formula; space group; system; functional; remark; defect formation energy [eV]
MoAl12; Im-3; neutral Al-on-Mo antisite, 52-atom cell, Mo-rich; PET-OMat-S (machine-learned potential); -; 2.56
N4Sc3Zr; Pm-3m; point defect V_{Zr}⁰, pure-element reservoirs, 32-atom supercell; r2SCAN; -; 5.42
Sc6CoAg2; Amm2; neutral Sc vacancy (site 4 of 4), 27-atom cell, from the pure elements; r2SCAN+rVV10; -; 1.74
Mo3S7TaTe; P3m1; point defect Ta_{i}⁰, pure-element reservoirs, 36-atom supercell; r2SCAN+rVV10; -; 1.64
Ge2SSe3Y6; P-1; point defect S_{Ge}⁰, pure-element reservoirs, 36-atom supercell; PET-MAD-S 1.6 (machine-learned potential); -; -2.08
Sr4CaAl9; R-3m; neutral O interstitial, 28-atom cell, from the pure elements; HSE06; doubtful: it includes the strain energy of another functional's geometry; -4.34
AlLiO6Si2; C222; point defect Al_{i}⁰, pure-element reservoirs, 40-atom supercell; HSE06; -; 4.43
RhCo2Ni3Al6; Amm2; neutral Al-on-Ni antisite (site 2 of 3), 24-atom cell, from the pure elements; BEEF-vdW; doubtful: it includes the strain energy of another functional's geometry; 1.96
CrFe4Rh; F-43m; point defect V_{Fe}⁰, pure-element reservoirs, 24-atom supercell; LDA; doubtful: it includes the strain energy of another functional's geometry; 1.91
CoGeLi2S4; Pc; point defect Li_{Ge}⁰, pure-element reservoirs, 32-atom supercell; HSE06; doubtful: it includes the strain energy of another functional's geometry; 3.75
GeSi3Sn4; R3m; point defect V_{Si}⁰ (next to 4 Si), pure-element reservoirs, 32-atom supercell; PBEsol; -; 1.49
AlZn7; C2/m; point defect V_{Al}⁰, 32-atom cell, Al-rich growth conditions; HSE06; doubtful: it includes the strain energy of another functional's geometry; 0.01
As2CsNaPt; C2/c; point defect V_{Cs}⁰, pure-element reservoirs, 30-atom supercell; PBEsol; -; 1.65
MgSnYb; P31m; point defect V_{Yb}⁰, pure-element reservoirs, 27-atom supercell; HSE06; doubtful: it includes the strain energy of another functional's geometry; 2.67
Cl6KNa2Sb; R3; point defect Cl_{i}⁰, pure-element reservoirs, 30-atom supercell; PET-OMat-S (machine-learned potential); -; 0.24
CaLaTi2O6; R32; neutral Ca-on-La antisite, 40-atom cell, from the pure elements; OFR2; doubtful: it includes the strain energy of another functional's geometry; 0.56